Simulation summary

| Formula | Theory | Remark | Φ$_{Bn}$ [eV] | Φ$_{Bp}$ [eV] | experimental value |
|---|---|---|---|---|---|
| TiSi$_2$ (001) [Cmcm]/BaZnO$_2$ (10$\bar{1}$0) stack | r2SCAN+rVV10 with HSE06 band edges | this method failed a lab check: a barrier's change between two metals on one substrate | 1.67 | 2.31 | - |
| CuSe$_2$ (010)/InF$_3$ (01$\bar{1}$2) stack | r2SCAN+rVV10 with HSE06 band edges | this method failed a lab check: a barrier's change between two metals on one substrate | 1.23 | 5.21 | - |
| P63/mmc Hf(10-10) on Fd-3m C(111), fit 2 | r2SCAN+rVV10 with HSE06 band edges | this method failed a lab check: a barrier's change between two metals on one substrate | 4.19 | 1.12 | - |
| Pt$_2$Ge$_3$ (100)/NbO$_2$ (100) stack | r2SCAN+rVV10 with HSE06 band edges | this method failed a lab check: a barrier's change between two metals on one substrate | 0.450 | 1.07 | - |
| Si (111)–K interface | r2SCAN with HSE06 band edges | - | 0.855 | 0.264 | K on Si: Schottky barrier for electrons 0.73 eV ((111) face, 80 K, n-type Si, polycrystalline metal, UHV cleaved, C-V) |
| Al on CdSe(000-1) | r2SCAN with HSE06 band edges | this method failed a lab check: a barrier's change between two contacts on one III–V crystal; this method failed a lab check: a barrier's change between two nitrides or other such compounds on Si or Ge | -0.348 | 1.76 | Al on CdSe: Schottky barrier for electrons 0.36 eV (n-type) |
| hexagonal Co (10$\bar{1}$0)/PbClF (001) stack | r2SCAN+rVV10 with HSE06 band edges | this method failed a lab check: a barrier's change between two metals on one substrate | 1.51 | 2.78 | - |
| Cr$_3$C$_2$ (101)/tetragonal GeO$_2$ (110) stack | r2SCAN+rVV10 with HSE06 band edges | this method failed a lab check: a barrier's change between two metals on one substrate | 0.102 | 3.65 | - |